Calculated properties

| formula | space group | system | functional | remark | result |
|---|---|---|---|---|---|
| monoclinic HfO2 | - | (N(O) + H(i)) complex, charge 0, at a 3-fold site of O, C1 symmetry | r2SCAN | - | d(H···O) from the defect H to the closest acceptor it faces 2.137 Å; N-H bond distance at the defect site 1.024 Å; total spin moment m_spin 0 μB |
| amorphous In-Zn-O with In:Zn = 1:2 | - | H atom (of a hydroxyl; nearest O at 1.030 and 1.49 Å; its O has Zn at 1.95 Å (which has 4 O), Zn at 1.99 Å (4 O), Zn at 2.04 Å (4 O)) at interstitial H (charge +1; as a hydroxyl; nearest metals Zn at 2.4 Å, Zn at 2.6 Å, Zn at 2.6 Å, Zn at 2.6 Å and Zn at 2.7 Å) | LAK on r²SCAN geometries | such values missed their lab check, which had only other elements; a learned potential made the glass; the structure isn't a minimum in HSE06 | electric quadrupole coupling constant C_Q of the ²H nucleus 0.129 MHz; asymmetry ηQ of the quadrupole coupling tensor 0.03 |
| In-Ga-Zn oxide (amorphous, 2:3:1 metal atomic ratio) | - | Zn atom (bonded to 4 O; 3.77 Å from the defect) at an O vacancy (charge 0; the missing O was bonded to 1 In and 3 Ga; nearest metals In at 1.8 Å, Ga at 2.0 Å, Ga at 2.3 Å, Ga at 2.3 Å and Zn at 3.5 Å) | r2SCAN | such values missed their lab check; a learned potential made the glass | C_Q(⁶⁷Zn) -27.7 MHz; asymmetry ηQ of the quadrupole coupling tensor 0.10 |
| dissociation of adsorbed SiF3 into adsorbed SiF2 and adsorbed F on the Si-terminated (021) surface of C49-TiSi2 (indexed with a < c < b) | - | - | r²SCAN+rVV10//rev-vdW-DF2 | not checked against measurements | reaction energy for separately adsorbed reactants and products 0.10 eV |
| t-MoSi2(110)/Si-terminated 3C-SiC(111) coincidence interface containing interstitial N | - | one solute atom per 0.71 nm², matched at 4:9 surface cells, rotated by 0.1°, SiC strained by -2% and -2.3% | r2SCAN | not checked against measurements; an idealized interface, with no sites tried inside the SiC | segregation energy for the energetically preferred site, interstitial solute in bulk MoSi2 as reference (negative = stable segregation) -4.98 eV |
| the gas-phase dissociative ionization e⁻ + PF2Br → PF2⁺ + Br + 2 e⁻ | - | - | PBE0-D3(BJ)//ωB97X-D3(BJ) | not checked against measurements | thermochemical threshold at 0 K 12.00 eV |
| zinc oxide (ZnO) | - | (Cu(Zn) + F(O)) complex, charge +1, Cs symmetry, atom: the defect's F, with 3 Zn and 1 Cu as neighbours | r2SCAN | - | highest single-atom vibrational wavenumber with all other atoms frozen 295 cm⁻¹; ν̃_E (intermediate-stiffness axis, all other atoms fixed) 289 cm⁻¹; lowest vibrational wavenumber from the single-atom partial Hessian (all other atoms frozen) 198 cm⁻¹ |
| adlayer of Me-amd on Si-terminated CoSi2(111) | - | 1.12 nm² cell, Me-amd: N,N'-dimethylacetamidinate | rev-vdW-DF2 | - | electron work function at a surface coverage of 3.6 nm⁻² 2.02 eV; average Bader charge per adsorbate at a coverage of 3.6 nm⁻² -0.80 e |
| Cu | Fm-3m, cubic | [001] step on the (110) surface, unreconstructed, one layer high | LDA on rescaled PBEsol geometries | the same calculation in r2SCAN+rVV10 missed its lab check; not converged with the slab's thickness or the k-mesh; sensitive to numerical error, as the lowest step costs so little | step energy ratio β/β_[1-10] (per unit length) 20.29 |
| In-Ga-Zn oxide (amorphous, 1:3:6 metal atomic ratio) | - | H atom (of a hydroxyl; nearest O at 0.970 and 2.22 Å; its O has Zn at 1.97 Å (which has 4 O), In at 2.15 Å (5 O)) at interstitial H (charge +1; as a hydroxyl; nearest metals Zn at 2.5 Å, In at 2.5 Å, Zn at 2.8 Å, In at 2.8 Å and Zn at 2.8 Å) | HSE06 on r²SCAN geometries | such values missed their lab check, which had only other elements; a learned potential made the glass | electric quadrupole coupling constant C_Q of the ²H nucleus 0.285 MHz; asymmetry ηQ of the quadrupole coupling tensor 0.08 |
| PtAl intermetallic | P213, cubic | 0.2 at.% excess Pt | PBEsol + dilute-defect thermodynamics | the same calculation in r2SCAN missed its lab check on diffusion in compounds; a lower path may exist | effective activation energy for divacancy-mediated diffusion at 300 °C (formation + migration) 4.23 eV |
| MoP | P-6m2 | free-standing 1.58 nm diameter [2-1-10] nanowire, 44 atoms per repeat, as Mo22P22 | r2SCAN | magnetic here, unlike the bulk, perhaps spuriously | mean relative bond-length change Δd/d0 on relaxing the ideal bulk-truncated structure -0.7 %; maximum internuclear distance across the wire 15.5 Å |
| F⁻ attack on a SiH(GeH3)(SiH3)-GeH3 cluster representing SiGe with Si–Ge bond rupture in aqueous medium | - | 3 further explicit waters, etchant at 1 mol/L, associative path | LC-ωPBE-D3(BJ)/SMD//B3LYP-D4 | this method missed its lab check; the change with temperature is unreliable; ωB97M-V's barriers for Ge and SiGe are far above those from measured etch rates | log10(k_Eyring/s⁻¹) per bond at 80 °C with 1 mol/L etchant -5.7 |
| clean molybdenum (110) surface | - | reaction [C5H7O2]* + Mo(cht)(CO)3 → [C5H7O2]Mo(cht)(CO)2* + CO (Mo(cht)(CO)3 = tricarbonyl(cycloheptatriene)molybdenum) at a full inhibitor layer of acetylacetone (enol) (bound by Hacac → C5H7O2* + ½ H2; 3.3 per nm²), 1.54 nm² cell, gas at 10 Pa | transition-state theory on r²SCAN+rVV10 | not checked against measurements; an unconfirmed saddle; with estimated vibrations | log10 of the net rate per site in s⁻¹ at 150 °C, for this reaction in the absence of competing ones -22.6; log10 of the net rate per site in s⁻¹ at 250 °C, for this reaction in the absence of competing ones -19.1; log10 of the net rate per site in s⁻¹ at 350 °C, for this reaction in the absence of competing ones -16.7 |
| BN | F-43m, cubic | intrinsic stacking fault (ISF) on (111), under 2% tensile biaxial strain in the plane | HSE06 on r²SCAN geometries | - | fault-induced potential step ΔV (electron potential energy), crossing towards the cation face 0.115 eV |
| single H atom trapped in an O vacancy in low-density amorphous InGaZnO4 (5.53 g cm⁻³) | - | - | HISS | a learned potential made the glass; not checked against measurements; some of its traps are shallow in r2SCAN, and may ionise in a larger cell | standard deviation among sites of the thermodynamic charge transition level (+1/-1) 0.31 eV; site-to-site standard deviation of the +1/-1 thermodynamic transition level, allowing any energy-lowering hop in each charge state 0.29 eV |